At the HSE06 on r2SCAN geometries level, an O atom (bonded to 3 In and 1 Zn at 1.91 to 2.27 Å) in amorphous InGaZnO4 (defect-free, quenched sample 4) (remark: such values missed their lab check; a learned potential made the glass) shows a ¹⁷O quadrupolar coupling constant C_Q of 2.47 MHz.